Computed values

With DFT-r2SCAN, we obtain for the (010) surface of Y2NiGe6 (yttrium nickel germanide) [Amm2, #38] (film thickness 5.9 Å) a γ_surf of 1.16 J/m2.
With MACE-MPA-0 (machine-learned potential), we obtain for the (101) surface of BaIn2Te4 (barium indium telluride) [P4/nbm, #125] (film thickness 5.4 Å) a γ_surf of 0.18 J/m2.
With DFT-PBEsol, we obtain for the (010) surface of Pd3Sb2 (palladium antimonide) [Ibam, #72] (film thickness 21.7 Å) a γ_surf of 0.70 J/m2.
Calculations on the (11-20) surface of Sc4InGeC2 [P-6m2] (8.2 Å film) with DFT-PBEsol yield a γ_surf of 1.55 J/m2.
Calculations on the (100) surface of Sc-Ga-Al compound ScGaAl [Pnma, #62] (film thickness 9.9 Å) with DFT-HSE06 (remark: doubtful: it includes the strain energy of another functional's geometry) yield a γ_surf of 1.65 J/m2.
With PET-OMat-S (machine-learned potential), we obtain for the (110) surface of half-Heusler YbPtSb (film thickness 9.2 Å) a γ_surf of 1.09 J/m2.
Calculations on the (010) surface of baddeleyite-type scandium oxide fluoride (film thickness 5.1 Å) with PET-OMat-S (machine-learned potential) yield a γ_surf of 1.80 J/m2.
With PET-OMat-S+D3(BJ) (machine-learned potential), we obtain for the (001) surface of CsLiCu2Br4 (cesium lithium copper bromide) [I222, #23] (film thickness 13.5 Å) a γ_surf of 0.19 J/m2.
With DFT-HSE06, we obtain for the (110) surface of Ag-In-Bi compound Ag2In3Bi [Fmm2, #42] (film thickness 7.4 Å) (remark: doubtful: it includes the strain energy of another functional's geometry) a γ_surf of 0.43 J/m2.
Calculations on the (100) surface of Zn5STe4 [Imm2, #44] (film thickness 8.4 Å) with DFT-PBEsol yield a γ_surf of 0.32 J/m2.
With HSEsol+SOC, we obtain for the (10-10) surface of Sr2Cu3Al6 [P-62m] (20.1 Å film) (remark: doubtful: it includes the strain energy of another functional's geometry) a γ_surf of 0.91 J/m2.
With DFT-HSE06, we obtain for the (100) surface of SrMgAg5 [I-4m2] (7.2 Å film) (remark: doubtful: it includes the strain energy of another functional's geometry) a γ_surf of 0.81 J/m2.
With r2SCAN+D4, we obtain for the (11-20) surface of AgTlO2 (silver thallium oxide) [R-3m, #166] (film thickness 5.1 Å) a γ_surf of 0.75 J/m2.
Calculations on the (10-10) surface of hcp barium metal [P6_3/mmc, #194] (film thickness 7.5 Å) with DFT-PBEsol yield a γ_surf of 0.39 J/m2.
Calculations on the (100) surface of Co-Cu-Al compound CoCu4Al5 [C2/m, #12] (film thickness 5.0 Å) with DFT-PBEsol yield a γ_surf of 1.82 J/m2.
With HSE03, we obtain for the (11-20) surface of Mg-Zr-Rh compound MgZr3Rh4 [R-3m, #166] (film thickness 11.4 Å) (remark: doubtful: it includes the strain energy of another functional's geometry) a γ_surf of 1.47 J/m2.
With DFT-HSE06, we obtain for the (10-10) surface of Y-Pt-Cu compound Y2Pt3Cu [P6_3/mmc, #194] (film thickness 9.4 Å) (remark: doubtful: it includes the strain energy of another functional's geometry) a γ_surf of 1.66 J/m2.
With DFT-PBEsol, we obtain for the (101) surface of Zr-Cr-Al compound ZrCr2Al4 [I4/mmm, #139] (film thickness 11.8 Å) a γ_surf of 1.82 J/m2.
Calculations on the (100) surface of Hf3Zr2Ti2N7 [C2/m] (9.8 Å film) with DFT-HSE06 (remark: doubtful: it includes the strain energy of another functional's geometry) yield a γ_surf of 2.06 J/m2.
Calculations on the (110) surface of Ti-Pt compound Ti3Pt5 [P4/mmm, #123] (film thickness 9.3 Å) with DFT-PBEsol yield a γ_surf of 1.71 J/m2.
With GAM, we obtain for the (001) surface of HfTa4C5 [I4/mmm] (11.2 Å film) (remark: doubtful: it includes the strain energy of another functional's geometry) a γ_surf of 1.30 J/m2.
With HISS, we obtain for the (010) surface of LiFeAl2O6 [C2/m] (16.8 Å film) (remark: not the ground state; doubtful: it includes the strain energy of another functional's geometry) a γ_surf of 1.51 J/m2.
With PET-OMAD-S (machine-learned potential), we obtain for the (110) surface of Ag-Cu compound AgCu3 [P4/mmm, #123] (film thickness 7.6 Å) a γ_surf of 1.53 J/m2.
With BLYP, we obtain for the (311) surface of Ag [Fm-3m] (15.9 Å film) (remark: doubtful: it includes the strain energy of another functional's geometry) a γ_surf of 0.44 J/m2. Experiment gives Ag (Fm-3m) a mean surface energy of 1.14 J/m² (crystal-vapor).